crystal	space group	case	theory	εs	experiment
MgIn2ZrN4	I-42m	-	r2SCAN+D3(BJ)-ATM	11.1	-
Li5HF4	R-3m	-	PBEsol	9.9	-
calcium pyrovanadate	P-1	+3% uniaxial strain along [010]	PBEsol	14.7	-
post-perovskite calcium stannate	-	-1% uniaxial strain along [100]	r2SCAN+D3(BJ)-ATM	12.1	unstrained CaSnO3 (perovskite, Pnma): static permittivity = 14 (ceramic, 293 K, at 1 MHz)
RbICl	P-1	-	r²SCAN	7.6	-
NaBC	P63/mmc	+3% biaxial strain in the (0001) plane	r²SCAN	11.4	-
silver aluminium sulfide	Pna21	at 6 GPa	r2SCAN+D4	7.5	-
Ca2Sn3O8	C2/m	-	PBEsol	9.7	-